Computed values

At the r2SCAN level, an O atom (bonded to 2 In and 1 Ga; 2.60 Å from the defect) at an O vacancy (charge 0; the missing O was bonded to 1 In, 1 Ga and 1 Zn; nearest metals Ga at 1.5 Å, Zn at 1.7 Å, In at 2.1 Å, Ga at 2.8 Å and Ga at 3.3 Å) in amorphous InGaZnO4 of low density (5.53 g/cm³) (remark: such values missed their lab check; a learned potential made the glass) shows a quadrupole coupling C_Q of ¹⁷O of 5.61 MHz and a field-gradient asymmetry η of 0.32.